Computed values

crystal & space group & theory & result & observed \\
\hline
ScI3 (scandium triiodide) & R-3 & r²SCAN+D3(BJ) & lattice parameter a 7.191 Å; unit-cell edge length c 20.51 Å; density ρ 4.618 g/cm³; mean NN distance 2.883 Å; smallest first-neighbour distance of iodine 2.883 Å; distance from I to its farthest first-shell neighbor 2.883 Å & a = 7.149, c = 20.401 Å (BiI3 type), density = 4.7 g/cm³ \\
MoAs2 (molybdenum diarsenide) & C2/m & vdW-DF3-opt1 & computed band gap Eg 0.0 eV & band gap = 0 eV (a metal, no gap) \\